1. monoclinic hafnium dioxide (P21/c), hafnium-site silicon, direction-averaged, q = -2, n_def = 1e20 cm⁻³, carrier-phonon scattering not included: r²SCAN + T-matrix and Boltzmann transport (remark: this method missed its lab check on dopants that give free carriers; the defect's scattering is probably a little low; the host's anharmonic force constants fit less well than usual) lattice thermal conductivity reduction at 300 K 19 %, increase in thermal resistivity at 300 K 18 m K/kW
2. zincblende aluminium antimonide, antimony-site oxygen, charge state -1, off-center O, free-carrier scattering neglected, defect concentration 1×10²⁰ cm⁻³: PBEsol (partly with r²SCAN force constants) + T-matrix and Boltzmann transport (remark: the same calculation in r2SCAN missed its lab check on dopants that give free carriers; the defect's scattering is probably a little low) lattice thermal conductivity reduction at 300 K 72 %, increase in thermal resistivity at 300 K 62 m K/kW